We ran rev-vdW-DF2 on Al(hfac)(CH3)2 adsorbed on Al-terminated θ-CuAl2(001) (hfac: hexafluoroacetylacetonate) and found that its C-F bond length within the adsorbate is 1.36 Å.